Within LDA, BaCaPt2O6 (Amm2) (remark: doubtful: it includes the strain energy of another functional's geometry) is found to have a formation enthalpy of -1.8 eV per atom.
Within r2SCAN+D3(BJ), Rb2Sb2STe2Se (P1) (remark: doubtful: it includes the strain energy of another functional's geometry) is found to have a formation enthalpy of -0.7 eV per atom.